Calculated properties

amorphous Al2O3 surface at a coverage of 7.2 OH per nm², C atom (bonded to 2 H, N and C) of intact adsorbed HNEtMe, 0.90 nm⁻² coverage; r2SCAN+rVV10 (remark: one small patch, and a learned potential made the glass; the surface is metastable, as it has a lower form); internuclear distance of the carbon-hydrogen bond: 1.09 angstrom; internuclear distance of the carbon-nitrogen bond: 1.49 angstrom; d(C–C): 1.52 angstrom; perpendicular height above the outermost heavy atom of the adsorbate-free substrate: 1.0 angstrom
pristine RuAl(110), C atom (bonded to H and 2 C, and to Ru of the surface; one of 2 alike) of intact adsorbed thiophene, 1.00 nm⁻² coverage; r2SCAN+rVV10 (remark: at best metastable, as a reacted form is lower); internuclear distance of the carbon-hydrogen bond: 1.09 angstrom; shortest C–C bond length: 1.43 angstrom; maximum C–C bond length: 1.47 angstrom; bond length between adsorbate C and surface Ru: 2.17 angstrom; perpendicular height above the outermost heavy atom of the adsorbate-free substrate: 2.1 angstrom
(101) surface of α-cristobalite SiO2 with a single-silanol density of 4.9 nm⁻², C atom (in a molecule with no bond to the surface; bonded to 2 H, N and C; one of 2 alike) of intact adsorbed SiMe3(NEt2), 0.61 nm⁻² coverage; r2SCAN+rVV10; internuclear distance of the carbon-hydrogen bond: 1.09 angstrom; internuclear distance of the carbon-nitrogen bond: 1.48 angstrom; d(C–C): 1.52 angstrom; perpendicular height above the outermost heavy atom of the adsorbate-free substrate: 1.7 angstrom
Ir(111)-(2×2)-O (θ = 1/4, fcc sites), C atom (bonded to H, 2 C and Pt; one of 3 alike) of intact adsorbed Pt(MeCp)Me3, 0.98 nm⁻² coverage; r2SCAN+rVV10; internuclear distance of the carbon-hydrogen bond: 1.08 angstrom; shortest C–C bond length: 1.39 angstrom; maximum C–C bond length: 1.45 angstrom; internuclear distance of the carbon-platinum bond: 2.36 angstrom; perpendicular height above the outermost heavy atom of the adsorbate-free substrate: 2.4 angstrom
bare (0001)-oriented ruthenium surface, C atom (bonded to H and 2 C, and to Ru of the surface; one of 2 alike) of intact adsorbed thiophene, 0.99 nm⁻² coverage; r2SCAN+rVV10 (remark: at best metastable, as a reacted form is lower); internuclear distance of the carbon-hydrogen bond: 1.08 angstrom; shortest C–C bond length: 1.43 angstrom; maximum C–C bond length: 1.46 angstrom; bond length between adsorbate C and surface Ru: 2.25 angstrom; perpendicular height above the outermost heavy atom of the adsorbate-free substrate: 2.2 angstrom
bare monoclinic HfO2(-111), C atom (bonded to 3 H and Si; one of 2 alike) of intact adsorbed SiMe2(NMe2)2, coverage 0.76 per nm²; r2SCAN+rVV10 (remark: at best metastable, as a reacted form is lower); internuclear distance of the carbon-hydrogen bond: 1.09 angstrom; internuclear distance of the carbon-silicon bond: 1.85 angstrom; perpendicular height above the outermost heavy atom of the adsorbate-free substrate: 2.4 angstrom
(110) surface of molybdenum with a 2×1 superstructure of oxygen in threefold hollows at half-monolayer coverage, C atom (in C9H17N2Zr; bonded to H, 2 C and Zr; one of 5 alike) of reacted ZrCp(NMe2)3 (split into C9H17N2Zr (on Mo and O) and C2H6N (on Mo)), 0.89 nm⁻² coverage; r2SCAN+rVV10 (remark: other products may be lower); internuclear distance of the carbon-hydrogen bond: 1.08 angstrom; shortest C–C bond length: 1.41 angstrom; maximum C–C bond length: 1.42 angstrom; internuclear distance of the carbon-zirconium bond: 2.53 angstrom; perpendicular height above the outermost heavy atom of the adsorbate-free substrate: 2.7 angstrom
Si(100)(2×1) with 0.5 ML OH and 0.5 ML H paired on each dimer, with OH confined to one side of the row, C atom (in a molecule with no bond to the surface; bonded to H and 2 O) of intact adsorbed HCOOH, 0.85 nm⁻² coverage; r2SCAN+rVV10 (remark: at best metastable, as a reacted form is lower); internuclear distance of the carbon-hydrogen bond: 1.10 angstrom; C-O bond length (min): 1.22 angstrom; longest C–O bond: 1.31 angstrom; perpendicular height above the outermost heavy atom of the adsorbate-free substrate: 1.2 angstrom
bare (111)-oriented rhodium surface, C atom (bonded to H, 2 C and Co; one of 5 alike) of intact adsorbed CoCp(CO)2, 1.01 nm⁻² coverage; r2SCAN+rVV10 (remark: at best metastable, as a reacted form is lower); internuclear distance of the carbon-hydrogen bond: 1.08 angstrom; d(C–C): 1.42 angstrom; internuclear distance of the carbon-cobalt bond: 2.16 angstrom; perpendicular height above the outermost heavy atom of the adsorbate-free substrate: 3.1 angstrom
gaseous tetrakis(diethylamido)hafnium (Hf(NEt2)4), C atom (bonded to 3 H and C; one of 8 alike), free molecule; r2SCAN+rVV10; internuclear distance of the carbon-hydrogen bond: 1.09 angstrom; d(C–C): 1.52 angstrom